Simulation summary

CuBrCl (space group P2<sub>1</sub>/m) by rVV10 -> mean Cu-site bond distance (CN = 4) 2.378 angstrom
MgCuGaSe<sub>3</sub> (space group Cm) by DFT-r2SCAN -> mean Cu-site bond distance (CN = 4) 2.420 angstrom
CaYCuS<sub>3</sub> (space group C2/m) by DFT-HSE06 -> mean Cu-site bond distance (CN = 4) 2.447 angstrom
MgCu<sub>2</sub>SnSSe<sub>3</sub> (space group Cm) by DFT-r2SCAN -> mean Cu-site bond distance (CN = 4) 2.395 angstrom